First-principles data

AgLa₂Mg₄Pt (space group #38) by HSE06 -> min. optical phonon freq. at Γ (imag. as negative) 62.89 cm^-1
cadmium cyanamide (space group #122), on the lattice of ZnCN2 by PBEsol -> min. optical phonon freq. at Γ (imag. as negative) -81.69 cm^-1, orientationally averaged electronic relative permittivity ε_r,∞ 4.300, n_∞ (orientational average) 2.074, optical birefringence (extraordinary minus ordinary) 0.378
Ba₄LiNb₂O₁₂Ta (space group #139) by MACE-MPA-0 (machine-learned potential) -> min. optical phonon freq. at Γ (imag. as negative) -167.4 cm^-1
ScGa3Al3Sb7 (space group R3m) by PET-OMat-S+D3(BJ) (machine-learned potential) -> min. optical phonon freq. at Γ (imag. as negative) 21.73 cm^-1
Al₂Hg₅ (space group #15) by PET-OMAD-S (machine-learned potential) -> min. optical phonon freq. at Γ (imag. as negative) 18.10 cm^-1
ordered NiSi₀.₅Ge₀.₅ (space group #225), at 8 GPa by r2SCAN -> min. optical phonon freq. at Γ (imag. as negative) 147.6 cm^-1
RhCu5 (space group Amm2) by PET-OMat-S (machine-learned potential) -> min. optical phonon freq. at Γ (imag. as negative) 78.35 cm^-1
Au₂LaPbZn (space group #129) by MACE-MPA-0 (machine-learned potential) -> min. optical phonon freq. at Γ (imag. as negative) -44.45 cm^-1
BaO₄ (space group #10) by LDA -> min. optical phonon freq. at Γ (imag. as negative) -50.01 cm^-1
Al₂Ni₅U (space group #139) by PBEsol -> min. optical phonon freq. at Γ (imag. as negative) 102.2 cm^-1
Cu₃Mg₂Ni (space group #166) by EAM (force field) -> min. optical phonon freq. at Γ (imag. as negative) 82.85 cm^-1
Rh2Cu3 (space group R-3m) by PET-OMat-S (machine-learned potential) -> min. optical phonon freq. at Γ (imag. as negative) 68.56 cm^-1